Computed values

| Crystal | Space group | Case | Functional | Remark | Result |
|---|---|---|---|---|---|
| WTiMo₂Te₈ | Cm | (100)-plane biaxial strain: +0.5% | LDA | - | density of electronic states g(E) within roughly 0.4 eV on either side of the Fermi level 0.429 states/eV per atom |
| metatelluric acid (H₂TeO₄) | P2₁2₁2₁ | (001)-plane biaxial strain: -0.75% | rev-vdW-DF2 | doubtful | harmonic average of the effective mass of holes over crystal directions 5.214 m_e |